Within r2SCAN+rVV10, TiSn₃S₇Te (space group P3m1) is found to have a DOS within ~0.4 eV of EF of 0.257 states/eV per atom.
Within DFT-LDA, Ni4Ag3 (space group I4/mmm) is found to have a total magnetic moment per atom of 0.27 μ_B/atom.
MgMnCl4 (space group P2/m) was studied in r2SCAN+rVV10, where its volume per atom equals 22.2 Å³/atom.
Within DFT (PBE), BaSrCoPb₃ (space group Fddd) is found to have a maximum local spin moment of 1.420 Bohr magnetons.
C14H8S2 (space group P21/c) was studied in DFT-LDA (remark: doubtful), where its me* equals 2.41 mₑ.
Ga₇P₂N₂Sb₃ (space group R3m) was studied in AM05, where its DOS within ~0.4 eV of EF equals 0.121 states/eV per atom.
Within HSE06+D3, In3GaSe3S (space group Cm) is found to have a calculated minimum direct band gap of 1.472 eV.
Within DFT (PBEsol), ordered LaAl₀.₇₅Ga₀.₂₅ (space group C2/m) is found to have a volume per atom of 25.1 Å³/atom.